Computed values

Calculations on PtTe [R-3m, #166] with rev-vdW-DF2 yield a density of states within about 0.2 eV of the Fermi level of 0.514 states/eV per atom and a mean Fermi velocity of 7.228 10⁵ m/s.
Calculations on AgSbSe [Pmn21, #31] with r2SCAN+rVV10 (remark: doubtful: it includes the strain energy of another functional's geometry) yield an energy of formation of -0.1 eV per atom.
Calculations on As4Se3 [R-3m] (at 4.5 GPa) with vdW-DF3-opt1 yield a lowest optical phonon at the zone centre (negative if imaginary) of 55.17 cm⁻¹.
With B3LYP, we obtain for TeO2 [Pmc21, #26] a calculated band gap of 5.0 eV. Experimentally, TeO2 (α, P41212) has an optical gap of 3.75 eV.
Calculations on WAl2 [Cmcm] with r2SCAN meta-GGA yield a resistivity at 300 K of 33 μΩ cm.
Calculations on Ge2TiF8 [C2/m, #12] with vdW-DF-cx yield a hole mass (harmonic mean over directions) of 1.195 m_e.
With r2SCAN+D3(BJ), we obtain for 1T-VSe2 [P-3m1, #164] (-2% [0001] uniaxial strain) a calculated band gap of 0.0 eV.
With OFR2, we obtain for In3ZnSr2 [Cm, #8] (remark: doubtful: it includes the strain energy of another functional's geometry) an energy of formation of -0.5 eV per atom.